Simulation summary

## Ni1 Pd3 Sn6 (space group P2₁/c), neutral Sn interstitial (Snᵢ), 40-site supercell, all Δμ = 0 relative to the elemental phases
r²SCAN+rVV10 results
remark: doubtful: it includes the strain energy of another functional's geometry
ΔEf: 0.61 eV

## Au1 Pd1, (100) surface slab, ~9 Å thick ({0001} of the parent hexagonal lattice)
DFT-PBEsol results
length of lattice vector a: 2.806 Å
cell parameter along the b axis: 4.821 Å
average nearest-neighbor distance: 2.778 Å
height difference Δz between the highest and lowest atoms: 7.027 Å

## Ag2 B1 Ba1 Se4 (space group I4̄2m)
v2-sregTM results
mean density of states in a window of roughly ±0.4 eV centred on EF: 0.347 states/eV per atom

## Al2 B3 Ga2 In1 P8 (space group P2)
DFT-r2SCAN results
formation energy per atom: -0.30 eV/atom

## BaSbSe2F (space group P21/c), Na substituting for Ba, 1 in 8
r²SCAN+D3(BJ) results
ΔE_sub: 4.49 eV

## Mo1 Ni1 Ru1 (space group P2₁/m)
BEEF-vdW results
remark: doubtful: it includes the strain energy of another functional's geometry
formation energy per atom: -0.04 eV/atom

## Ag3 Te1(112̄0) surface (space group P6₃/mmc), d_slab = 9.2 Å
DFT-r2SCAN results
average nearest-neighbor distance: 2.832 Å
slab thickness d between the centres of the outermost atoms: 8.485 Å
minimum distance between any two atoms: 2.763 Å

## Al1 As2 Ga3 Sb2 (space group Pm), neutral Sb interstitial (Sbᵢ), 32-site supercell, all Δμ = 0 relative to the elemental phases
DFT-PBEsol results
remark: doubtful
ΔEf: 2.59 eV